Computed values

compound & symmetry & system & theory & calculated Eg [eV] \\
\hline
Sr2SeS & P4/mmm & (110) surface, 6.2 Å film & r²SCAN & 3.09 \\